DFT results

O adsorbed on monolayer Os on Ag(111) by BEEF-vdW (Quantum ESPRESSO) → O chemisorption energy at 1/4 ML -4.17 eV, differential O adsorption energy from 1/4 to 1/2 ML -3.41 eV, O adsorption energy (θ = 1/2 → 1 ML) -2.02 eV, Δφ(θ = 1/4 ML) -0.29 eV, wavenumber of the perpendicular mode of adsorbed O at 1/4 ML 316 1/cm
O adsorbed on monolayer Pt on Ir(111) under +2% strain by PET-MAD (a learned potential) → O chemisorption energy at 1/4 ML -1.87 eV, differential O adsorption energy from 1/4 to 1/2 ML -1.24 eV, O adsorption energy (θ = 1/2 → 1 ML) -0.0408 eV, wavenumber of the perpendicular mode of adsorbed O at 1/4 ML 446 1/cm